We ran r2SCAN on an O atom (bonded to 3 Ga; 3.97 Å from the defect) at an O vacancy holding two H (charge +2; as one H on metal and a hydroxyl; the missing O was bonded to 2 Ga; nearest metals Ga at 1.8 Å, Ga at 2.0 Å, Ga at 2.7 Å, In at 3.3 Å and In at 3.5 Å) in amorphous In-Ga oxide (In:Ga = 1:2) (remark: not checked against measurements; a learned potential made the glass; without the cell's charged background, about 0.2 eV higher per unit of positive charge; with the core hole its sign may differ) and found that its O 1s binding energy shift without final-state effects, relative to the O average in the defect-free film is 0.42 eV and its initial-state oxygen 1s core-electron binding energy minus that of the same atom without the defect is 0.25 eV.
We ran RPBE on an individual Co atom on the (211) surface of Mo (remark: the same calculation in r2SCAN+rVV10 missed its lab check on metal adatoms; functionals disagree on its spin) and found that its adatom adsorption energy, E_ads = E(slab+atom) − E(slab) − E(atom) is -4.159 eV.
When the reaction Si-O + HBr → Si-Br + H-O of one molecule with one Si-O bond in organosilicate glass (SiCOH) with CH3/Si = 1/3 (Si₃₀C₁₀O₅₅H₃₀ model) (for the bond with the lowest-lying transition state identified) is calculated with PBE0-D3(BJ) on r2SCAN+rVV10 geometries (remark: barely checked against measurements; the glass is a bond-switching model; probably about 0.2 eV too low, to judge by coupled cluster on molecules; the attacked bond doesn't fully break), the transition-state energy above the molecule's lowest state beside the bond is 1.11 eV.
We ran HSE06 on interstitial Si in 3C-SiC (space group F-43m) (net spin 1 μB at charge +1 and 0 μB at charge 0) (remark: one charge is never the lowest (negative U); such values missed their lab check) and found that its emission FWHM at 0 K for electron capture in charge state +1 is 0.33 eV and its FWHM at 0 K of the luminescence from hole capture by a centre of charge 0 is 0.34 eV.
We ran RPBE//rev-vdW-DF2 on the elementary step Ru(acac)3* → Ru(CH₃C(O)CHC(CH₂)O)(acac)2* + H* on Ru(101̄5) with 5.9 CO nm⁻² preadsorbed (1.69 nm² cell, acac: acetylacetonate) and found that its ETS(covered) − ETS(clean), both relative to the gas phase is 3.15 eV.
We ran transition-state theory on PBEsol on an isolated Co adatom at the A step of stepped Zr(0001) (square microfacet) (remark: the same calculation in r2SCAN+rVV10 missed its lab check on barriers; functionals disagree on its spin) and found that its k_terrace per path for hopping (T = 25 °C) is 280000 s⁻¹, its k_terrace per path for hopping (T = 100 °C) is 7.4e+06 s⁻¹, its k_terrace per path for hopping (T = 250 °C) is 3.1e+08 s⁻¹ and its k_terrace per path for hopping (T = 400 °C) is 2.5e+09 s⁻¹.
We ran LDA on polar orthorhombic (Pca21) ZrO₂ with La on 12.5% of the cation sites and W on 6.25% of the cation sites (zero external stress, single Zr₂₆La₄W₂O₆₄ SQS cell, concerted ferroelectric switching via tetragonal geometry) (remark: not checked against measurements; probably an upper bound; the tetragonal structure is distorted) and found that its switching barrier Eb is 10.5 meV per formula unit.
When an O atom (bonded to 2 In, 1 Ga and 1 Zn; 3.91 Å from the defect) at an O vacancy holding two H (charge 0; as two H on metals; the missing O was bonded to 2 In and 1 Zn; nearest metals Zn at 2.0 Å, In at 2.1 Å, Zn at 2.9 Å, In at 3.1 Å and Zn at 3.4 Å) in amorphous In-Ga-Zn oxide (In:Ga:Zn = 2:1:2) is calculated with r2SCAN (remark: not checked against measurements; a learned potential made the glass; includes a lasting rearrangement of the glass; with the core hole its sign may differ), the O 1s binding energy shift without final-state effects, relative to the O average in the defect-free film is 0.57 eV and the initial-state oxygen 1s core-electron binding energy minus that of the same atom without the defect is 0.09 eV.
We ran harmonic transition-state theory on RPBE//rev-vdW-DF2 on decomposition of SiCl₄* to SiCl₃* + Cl* on Co/Si-terminated CoSi(100) preloaded with 6.8 Cl/nm² (A = 1.17 nm²) (remark: the surface itself rearranges; the layer rearranges into a higher form than its reference, and a lower one may exist; DFT didn't follow the whole path; may be too fast, as any rise to the separated fragments isn't counted; the reactant is unbound in this method, so this means little) and found that its 200 °C forward rate constant, log10(k/s⁻¹) is -23.5, its 300 °C forward rate constant, log10(k/s⁻¹) is -17.5 and its 400 °C forward rate constant, log10(k/s⁻¹) is -13.2.
We ran RPBE-D3//r2SCAN+rVV10 on SiH₂I₂ adsorbate on bixbyite In₂O₃(111) bearing 3.4 bridging F per nm² from fluorination (coverage 0.56 per nm², reacted: split into SiH2I (on O) and I (on In), 1 I-Si bond opened) (remark: not checked against measurements; other products may be lower) and found that its adsorption energy of the reacted state relative to the gas-phase molecule (negative if exothermic) is -1.99 eV.
We ran HSE06 on the Mg(B) defect in hexagonal BN (charge state +1, total spin S = 1, near-C₃ᵥ symmetry, experimental lattice constants) (remark: such values missed their lab check; not corrected for spin contamination) and found that its ZFS parameter D (spin-spin only) is 2031 MHz and its magnitude of the zero-field splitting parameter E (spin-spin contribution only) is 0.00 MHz.
We ran r2SCAN+rVV10 on anatase TiO2 with 1 Sc for Ti and 1 Sb for Ti in 16 formula units (lowest arrangement found, stress-free, space group Pm) (remark: not checked against measurements) and found that its average bond length at the Ti sites is 1.947 Å, its minimum bond length around Ti is 1.853 Å, its CN_eff(Ti) is 5.9, its largest deviation of Ti from its ideal lattice site is 0.10 Å, its average bond length at the Sb sites is 1.964 Å and its minimum bond length around Sb is 1.950 Å.
We ran G0W0@ωB97X-D3(BJ)//ωB97X-D3(BJ) on gaseous Sn(allyl) (name: (allyl)tin) (remark: not checked against measurements) and found that its ionisation energy of occupied level 13, counted from the highest, degenerate levels grouped is 25.5 eV.
When a regular In-O bond near the interface of Al2O3 on In-terminated InP(001) (0.5 Å into the amorphous Al2O3 from interface 1, the upper cation-terminated (001) face of InP against Al2O3, total charge 0, reaction: In-O + H2 → In-H + H-O) is calculated with HSE06 (remark: one path at one site in one model; the bonds that change differ from those named; may include a change elsewhere in the stack; not checked against measurements), the forward activation energy is 0.29 eV.
When the N(S)–Re(Mo) pair in molybdenite (MoS₂) (space group P6₃/mmc) (2H polytype, lattice fixed to experiment, defect charge 0, point group Cs) is calculated with PBEsol, the nitrogen–rhenium bond distance in the defect center is 2.005 Å.
When the V(O) defect in rutile GeO₂ (space group P4₂/mnm) (spin magnetic moments of 1 and 0 μB in charge states +1 and 0, respectively) is calculated with HSE06 (remark: one charge is never the lowest (negative U)), the mass-weighted atomic displacement between the relaxed +1 and 0 charge states is 2.69 amu^½ Å and the maximum atomic displacement between charge states +1 and 0 is 0.19 Å.